First-principles data

Within DFT-PBEsol, migration of Zn atoms through the bulk copper lattice (remark: the same calculation in r2SCAN missed its lab check) is found to have a migration barrier of the pair of substitutional Zn and a vacancy on Cu sites of 0.82 eV.